When an orthorhombic RuGeS(1 0 0) slab (space group Pmn2$_1$) (4.5 Å film) is calculated with GGA-PBE, the electron work function is 4.48 eV.